Simulation summary

Cd4Mg3S2Se5 [R3m], biaxial ε∥ = -1.2%, (11-20) plane; PBEsol; energy relative to the unstrained cell 2.733 meV/atom; mean in-plane stress, positive in tension -1.659 GPa
FeCo3Zn4 [P4/mmm], on the lattice of FeCo3Al4; r2SCAN; magnetic moment 0.73 μB per atom
15R-ZnS, +1.5% axial strain along [0001] at fixed cross-section; HSE06; calculated band gap 3.25 eV; vs experiment: unstrained ZnS (sphalerite, F-43m): band gap 3.54 eV (298 K)
ordered AlTe0.5Se0.5 [Ima2]; vdW-DF-cx (remark: doubtful: it includes the strain energy of another functional's geometry); formation energy -0.37 eV per atom